rhombohedral Bi2O4Sr [R-3m] was studied in LDA, where its bulk elastic modulus equals 81 GPa.